First-principles data

1. SiH2(NHtBu)2 adsorbed on α-cristobalite SiO2(101) with 4.9 single silanols per nm², coverage 0.61 per nm², intact: r²SCAN+rVV10 (remark: this method missed its lab check) adsorption energy (negative if bound) -1.14 eV